DFT results

AgKSe in P4/nmm, No. 129, (100) face, slab thickness = 8.9 Å by HSEsol (remark: doubtful: it includes the strain energy of another functional's geometry) → surface energy 0.37 J/m²
LaCu3Ge2 in P63/mmc, (10-10) surface, 10.6 Å film by HSE06 (remark: doubtful: it includes the strain energy of another functional's geometry) → surface energy 1.40 J/m²
La2CoCuO6 in R-3, (11-20) surface, 10.9 Å film by BEEF-vdW (remark: doubtful: it includes the strain energy of another functional's geometry) → surface energy 0.90 J/m²
Mg2O3Zn in Ama2, No. 40, (010) face, slab thickness = 4.0 Å by HSE06 → surface energy 0.92 J/m²
VW5Mo6 in Immm, (001) surface, 6.6 Å film by HISS (remark: doubtful: it includes the strain energy of another functional's geometry) → surface energy 3.89 J/m²
Fe5Mn2 in P-1, No. 2, (001) face, slab thickness = 12.3 Å by MEAM (force field) → surface energy 2.23 J/m²
Al2As5B2Ga in R3m, No. 160, (11-20) face, slab thickness = 5.6 Å by PET-OMat-S+D3(BJ) (machine-learned potential) → surface energy 0.81 J/m²
Rh5W4Zn in P4/mmm, No. 123, (101) face, slab thickness = 8.2 Å by SevenNet-l3i5 (machine-learned potential) → surface energy 2.30 J/m²